Calculated properties

MoOCl₄_ads + H_ads → MoOCl₃_ads + HCl_ads on Mo₂N(001) (β phase, Mo/N-terminated) | rev-vdW-DF2 (remark: this method puts whole depositions too far uphill) | surface reaction energy ΔE, each adsorbate in its own cell 1.03 eV
gaseous ScCp2, name: bis(cyclopentadienyl)scandium | ωB97M-V//ωB97X-D3(BJ) (remark: not checked against measurements) | VIE 5.27 eV | adiabatic IE 5.19 eV
P21/c monoclinic phase of HfO₂ with Sc dopants on 9.38% of cation sites and P co-dopants on 9.38%, stress-free, Hf₂₆Sc₃P₃O₆₄ SQS supercell, one configuration | r²SCAN+rVV10 | εr^S (static, mean) 16.8 | smallest principal value of εr^S (static) 14.8 | second-largest principal static permittivity at constant strain 16.1 | largest principal static εr at constant strain 19.6
4H-SiC(0001), with one H on each top Si atom, after adsorbing 2.0 H per nm², removal of one surface atom as SiH4(g), 0.98 nm² slab cell | rev-vdW-DF2//r²SCAN+rVV10 (remark: not checked against measurements; a rebuilt layer, which a real surface needn't reach; an upper bound; on the hexagonally stacked one of this polytype's two terraces) | energy of removal at the most favourable site found, using surface ligands where any are needed 5.62 eV
free-standing (111) slab of monoclinic (P21/c) Hf₀.₅Zr₀.₅O₂ with 5 cation layers, interleaved Hf and Zr planes, top and bottom surfaces each with 5 H₂O adsorbed per 49 Å² cell | r²SCAN+rVV10 (remark: not checked against measurements; some molecules are loosely bound and turn easily; sensitive to the arrangement of H) | average bond length of OH bonded to 2 cations on the surface with the higher vacuum level 2.14 angstrom | avg. Bader charge of 2-fold cation-coordinated OH on the slab face with higher E_vac -0.69 e | mean Bader charge of H2O bound to no cations (at the face with the higher vacuum level) -0.02 e | mean bond length of H₂O with 1 nearest-neighbour cation at the face of higher vacuum energy 2.36 angstrom | mean QTAIM charge of H₂O bonded to 1 cation at the surface with the higher vacuum energy level 0.00 e
amorphous gallium zinc oxide with an atomic Ga:Zn ratio of 1:5, Ga atom (bonded to 4 O; 3.97 Å from the defect) at an O vacancy holding one H (charge -1; as H on metal; the missing O was bonded to 4 Zn; nearest metals Zn at 1.8 Å, Zn at 1.8 Å, Zn at 2.2 Å, Zn at 2.7 Å and Zn at 3.3 Å) | DFT (r2SCAN) (remark: not checked against measurements; a learned potential made the glass; metals trap two of the electrons, and in HSE06 such forms are almost never as stable as charge +1; without the cell's charged background, about 0.2 eV higher per unit of positive charge; with the core hole its sign may differ) | initial-state Ga 1s core-level shift (CLS) from the mean Ga binding energy in the defect-free film 0.08 eV | Ga 1s binding energy shift in the initial-state approximation, relative to the same atom without the defect 0.07 eV
HfO₂/SiO₂ (La-doped) on Si(001), O atom (bonded to 1 Si at 1.64 Å and 2 Hf at 2.14 to 2.16 Å; 0.4 Å into the amorphous SiO2 from the SiO2/HfO2 interface nearest the channel's upper face) in a stack | HSE06 ΔSCF (remark: atoms' shifts narrowly missed their lab check; one small model of the interface) | O 1s core-level shift (CLS) from the average BE inside the amorphous SiO₂ covering the channel's upper face -0.46 eV
cubic Ir (Fm-3m, #225), equitriaxial tensile stress state | DFT (r2SCAN) (remark: not checked against measurements; approximate; only a few wavevectors were tested) | ideal strength (true stress, limited by phonon instability) 45.2 GPa | average nominal linear strain at the onset of instability 7.1 %
ZnCl₂* → ZnCl* + Cl* on Rh(111) already carrying 11.9 × 10¹⁴ Zn adatoms/cm², slab cell with a surface area of 1.01 nm² | r²SCAN+rVV10//rev-vdW-DF2 (remark: this method puts whole depositions too far uphill; the surface itself rearranges; an adsorbed state may be short-lived; the layer rearranges into a higher form than its reference, and a lower one may exist; the slab's lower magnetic state isn't used) | surface reaction energy ΔE, each adsorbate in its own cell 0.10 eV
amorphous gallium zinc oxide with an atomic Ga:Zn ratio of 2:1, O vacancy (charge +1; the missing O was bonded to 3 Ga; nearest metals Ga at 1.8 Å, Ga at 1.9 Å, Ga at 2.7 Å, Ga at 3.4 Å and Zn at 3.4 Å) | LAK on r²SCAN geometries (remark: not checked against measurements; a learned potential made the glass; this form is never the stable one in HSE06) | overall ESR hyperfine broadening from In, Ga and H nuclei (standard deviation σ) 69.4 mT | standard deviation of the full EPR spectrum due to In, Ga and H hyperfine splittings excluding the largest-contributing nucleus 44.1 mT | PR_spin (fraction of cell, ≈170 atoms) 0.053
Si•(O₂Si) dangling bond near the Si(110)/SiO₂ boundary, 1.4 Å into the amorphous SiO2 from interface 1, total charge 0, reaction: Si• + HF → Si-F + H | RPBE + transition-state theory with a kT/h prefactor (remark: one path at one site in one model; the released atom ends up bonded, not free; more than one step, with one saddle converged; not checked against measurements) | log10 of the ZPE-corrected reverse rate constant in s⁻¹ at 125 °C -3.6 | log10 of the ZPE-corrected reverse rate constant in s⁻¹ at 400 °C 3.4
cubic ZrN (Fm-3m, #225), freestanding nanowire (growth direction [111], diameter 0.44 nm), modeled as a periodic Zr₅N₅ cell of 10 atoms | RPBE on rescaled r²SCAN geometries (remark: not checked against measurements) | energy ΔE above the bulk crystalline phase (T = 0 K) 1.574 eV per atom | surface excess energy based on nominal area at 0 K 2.27 J m-2